Simulation summary

compound  space group  system  functional  remark  formation energy [eV]
MoSeTe  P3m1, trigonal  neutral vacancy on the Te sublattice (site 1 of 4), 36-atom host supercell, chemical potentials taken from the elemental phases  optB88-vdW  doubtful: it includes the strain energy of another functional's geometry  2.13
Zn2SSe  P3m1, trigonal  neutral vacancy on the Se sublattice, 36-atom supercell at -3% equibiaxial strain parallel to (0001), pure elements as reservoirs  GGA-PBE  -  2.41
AlCu  R-3m, rhombohedral  neutral Al-on-Cu antisite defect, 32-atom cell, Cu-rich growth conditions  r²SCAN  doubtful: it includes the strain energy of another functional's geometry  0.38
B20 RuSi  -  neutral vacancy on the Ru sublattice, 32-atom cell, Si-rich growth conditions  GGA-PBEsol  -  0.23
LaAlO3  I4/mcm, tetragonal  neutral interstitial F, 40-atom host supercell, chemical potentials taken from the elemental phases  GGA-PBE  -  1.62
K2BrCl  P4/mmm, tetragonal  neutral interstitial Li, 32-atom host supercell, chemical potentials taken from the elemental phases  WC  doubtful  1.69
A15 Nb3Ga  -  neutral vacancy on the Ga sublattice, 32-atom cell, Nb-rich growth conditions  r²SCAN+SOC  doubtful: it includes the strain energy of another functional's geometry  3.11
BaSrGe2O6  P4/mmm, tetragonal  neutral Sr-on-Ba antisite defect, 40-atom host supercell, chemical potentials taken from the elemental phases  PET-MAD-S 1.6 (machine-learned potential)  -  -0.55
Li2PbGeS4  I-42m  neutral Li vacancy, 32-atom cell, from the pure elements  PET-OMat-S (machine-learned potential)  -  2.98
MgZn5O6  P31m, trigonal  neutral Mg-on-Zn antisite defect (site 2 of 2), 36-atom host supercell, chemical potentials taken from the elemental phases  GGA-PBE  -  -2.47
Ge2SiC3  Cm, monoclinic  neutral vacancy on the C sublattice (site 1 of 3), 36-atom host supercell, chemical potentials taken from the elemental phases  PET-OMat-S (machine-learned potential)  -  1.88
SnGeSi  P3m1, trigonal  neutral vacancy on the Ge sublattice (next to 4 Si), 24-atom host supercell, chemical potentials taken from the elemental phases  optB88-vdW  doubtful: it includes the strain energy of another functional's geometry  1.39
CdS  I-4m2, tetragonal  neutral interstitial Li, 32-atom supercell at -0.5% equibiaxial strain parallel to (001), S-rich growth conditions  SevenNet-0 (machine-learned potential)  -  -1.52
Hf2ZrTiO8  P-42m, tetragonal  neutral interstitial O, 24-atom host supercell, chemical potentials taken from the elemental phases  GGA-PBEsol  doubtful  1.95
Ga3AlAs4  P1, triclinic  neutral interstitial As, 32-atom host supercell, chemical potentials taken from the elemental phases  PBE+D4  doubtful: it includes the strain energy of another functional's geometry  2.99
Ga5As4Sb  Cm, monoclinic  neutral vacancy on the Ga sublattice (site 3 of 5), 30-atom host supercell, chemical potentials taken from the elemental phases  SevenNet-0 (machine-learned potential)  -  0.91